DFT results

HSE06+D3(BJ) gives a sheet of CuSe2Cl (space group P21/c) (3 layers) an E_vac − E_VBM of 6.39 eV.

DFT (r2SCAN) predicts that a (010)-oriented Pb3SSe2 surface (space group C2/c) (12.8 Å film) has an E_vac − E_VBM of 4.72 eV.

DFT (r2SCAN) predicts that S_O in a sheet of GeO (germanium(II) oxide) (1 in 16) (remark: doubtful) has an E_vac − E_VBM of 5.83 eV.

DFT (r2SCAN) predicts that a (010)-oriented CdZn4Se3Te2 surface (space group Imm2) (6.3 Å film) has an E_vac − E_VBM of 5.25 eV.

hybrid DFT (HSE06) predicts that a (001)-oriented Ba2CuP2O8 surface (space group C2/m) (6.6 Å film) (remark: not the ground state) has an E_vac − E_VBM of 6.66 eV.

r²SCAN+D3(BJ)-ATM predicts that the (010) facet of Ca2SiS4 (calcium thiosilicate) (space group Fddd) (11.9 Å film) has an E_vac − E_VBM of 6.18 eV.

DFT-PBEsol predicts that the (10-10) surface of Zn3SeTe2 (space group P63mc) (10.9 Å film) has an E_vac − E_VBM of 5.15 eV.

DFT (LDA) gives the (100) facet of argutite (germania) (4.4 Å film) an E_vac − E_VBM of 8.89 eV.

DFT (r2SCAN) predicts that a neutral S-on-Se antisite in a sheet of Pt2S3Se (36-atom cell) (remark: doubtful) has an E_vac − E_VBM of 6.39 eV.

r²SCAN+SOC gives a (100)-oriented LuAgTe2 surface (space group P-42_1m) (3.4 Å film) an E_vac − E_VBM of 5.15 eV.

DFT (r2SCAN) predicts that the (001) surface of RbSnCl3 (space group P21/m) (7.8 Å film) has an E_vac − E_VBM of 6.02 eV.

HISS+SOC gives a (001)-oriented CsRb4Br5 surface (space group I4/mmm) (17.3 Å film) an E_vac − E_VBM of 6.83 eV.